[r2SCAN] cubic STO (space group Pm3̄m), Zr-on-Ti substitution (Zr_Ti): dNN(Zr–O) at q = 0 = 2.04 Å, off-center distance of the Zr dopant, charge state 0 = 0.00 Å